compound  space group  case  experiment  functional  result
ZnCo3Fe8O16  P-4m2  -  -  r²SCAN+U, with HSE06's ε∞  highest phonon frequency at Γ with the non-analytical term correction 661 cm-1; static birefringence Δn(0) 0.0023
monoclinic ZrTm$_{4}$N$_{5}$  C2/m, #12  -  -  DFT (r2SCAN)  elastic shear modulus 157 GPa; Young's modulus of elasticity 376 GPa
LaCoN3  P21/c  -  -  hybrid DFT (HSE06)  calculated VBM–CBM gap 0.53 eV
cadmoselite (cadmium(II) selenide)  -  -  -  phonons at Γ and the response to a field (r²SCAN+rVV10)  static dielectric constant ε$_{s}$ (AMSET input) 9.6; effective POP energy 26 meV
rhombohedral SnPbTe$_{2}$  R$\bar{3}$m, #166  -  -  r²SCAN, of the electrons alone, at long wavelengths  optical birefringence 0.011; refractive index (RI) 5.777
monoclinic ruthenium monophosphide (RuP)  P2$_{1}$/c, #14  -  RuP (Pnma): density = 8.194 g/cm³ (x-ray)  DFT (r2SCAN)  density 8.15 g cm⁻³; formation energy ΔE$_{cp}$ relative to the most competing phases -22 meV atom⁻¹; atomization energy per atom 5.47 eV atom⁻¹; electronic DOS g(E$_{F}$) 0.26 per eV per atom
orthorhombic Rh$_{3}$TiZr$_{2}$  Immm, #71  -  -  DFT (r2SCAN)  magnetic moment 0.00 μB/atom
tetragonal Zn$_{2}$CdCaS$_{4}$  I$\bar{4}$2m, #121  -  -  DFT (r2SCAN)  mean atomic volume 23.5 Å³/atom
orthorhombic Ta$_{3}$Ti$_{5}$Ra$_{3}$NaO$_{21}$  Cmc2$_{1}$, #36  -  -  DFT (r2SCAN)  elastic shear modulus 82 GPa; Young's modulus of elasticity 210 GPa
Ra3Co(CN)3  P63/m  -  -  DFT (r2SCAN)  highest principal lattice thermal conductivity (LTC) at 300 K from an r2SCAN phonon BTE calculation 4.07 W/(m·K)
monoclinic Zr$_{4}$HfN$_{4}$  C2/m, #12  -  -  DFT (r2SCAN)  enthalpy of formation -1.74 eV atom⁻¹
monoclinic Ga$_{2}$Se$_{5}$  C2/m, #12  (20$\bar{1}$) surface plane  -  r²SCAN+rVV10  ionisation energy 5.52 eV